DFT results

At the PBEsol on HSE06 geometries level, a substitutional S impurity at the O site paired with a substitutional Nb impurity at the Hf site in monoclinic hafnia [P21/c] (charge 0, spin 1/2, on the O site with 3 Hf at a mean 2.08 Å, about C1 symmetry, nucleus: Hf with 7 O at 2.04 to 2.23 Å, 3.49 Å from the atom with the most spin) shows a spin density integrated over the atom's Voronoi cell of 0.007 electrons.

At the HSE06 level, a substitutional Se impurity at the C site in 4H-silicon carbide (4H polytype, charge +1, spin 1/2, on the hexagonal site of C, about Cs symmetry, nucleus: C with 4 Si at 1.87 to 1.89 Å, 3.17 Å from the atom with the most spin) shows a spin density integrated over the atom's Voronoi cell of 0.023 electrons, a s-orbital spin population in the atom's PAW sphere of 0.003 electrons and a spin-up minus spin-down p occupation in the atom's PAW sphere of 0.005 electrons.